Simulation summary

formula; symmetry; case; functional; remark; result
cobalt metal; Fm-3m, cubic; nitrogen interstitial, FM, p_NH3 = p_H2 = 1 bar, compound phases excluded; PBEsol on rescaled RPBE geometries; "the same calculation in RPBE missed its lab check on heats of solution; beyond the dilute limit, so only a formal value"; log10 of the solubility in N atoms per host atom (800 °C) -1.5
Lu-doped wurtzite Al0.67Sc0.33N with Lu on 8.33% of cation sites; -; fully relaxed, single Al28Sc16Lu4N48 SQS, single domain; r²SCAN; the same calculation in r2SCAN+rVV10 missed its lab check; "piezoelectric constant d33 26.3 pm/V; piezoelectric constant d31 -9.7 pm/V; piezoelectric constant d15 -2.3 pm/V; piezoelectric constant d33,f of a clamped film (along c) 13.17 pm/V"